Calculated properties

Within r2SCAN+D3(BJ), Zr5SSe5Te4 (P3m1) is found to have a density of states within about 0.4 eV of the Fermi level of 0.240 states/eV per atom. BaFe4InO7 (F-43m) was studied in DFT (PBEsol) (remark: not the ground state), where its density of states within about 0.4 eV of the Fermi level equals 0.600 states/eV per atom, its spin polarisation near the Fermi level equals -96.18 % and its largest spin moment on one atom equals 3.299 μB. Y2CrTeO8 (Cmmm) was studied in DFT (PBEsol), where its density of states within about 0.4 eV of the Fermi level equals 0.234 states/eV per atom, its spin polarisation near the Fermi level equals 93.69 % and its largest spin moment on one atom equals 1.982 μB. Within SG4, Hf2TiNi4Ge4 (Immm) (uniaxial [010] strain of +1.6%) is found to have a density of states within about 0.4 eV of the Fermi level of 0.457 states/eV per atom, an energy relative to the unstrained cell of 2.097 meV/atom and a uniaxial stress, positive in tension of 3.156 GPa.